Q: What does rev-vdW-DF2 give for solid Cu3(C11H24N3)2(NMe2) (C11H24N3 has SMILES CN(C)C(=NC(C)(C)C)[N-]C(C)(C)C) (molecular crystal, space group P21/c, 4 formula units per primitive cell)?
A: The d_avg(Cu–N) is 1.889 angstrom, the average bridged Cu–Cu distance is 2.669 angstrom, the shortest H···H contact between neighboring molecules is 2.01 angstrom, the closest intermolecular C···H contact is 2.79 angstrom, the shortest C···C contact between neighboring molecules is 3.54 angstrom and the closest intermolecular Cu···C contact is 3.65 angstrom.